Task: estimate the r2SCAN+U+rVV10 result for TiBrCl2 (Amm2).
Answer: minimum titanium–chlorine bond distance d_min 2.42 Å and minimum titanium–bromine bond distance d_min 2.57 Å

Q: What does r2SCAN+rVV10 give for KScPuBr6 (P-31c)?
A: The minimum scandium–bromine bond distance d_min is 2.68 Å, the minimum plutonium–bromine bond distance d_min is 2.96 Å and the minimum potassium–bromine bond distance d_min is 3.21 Å.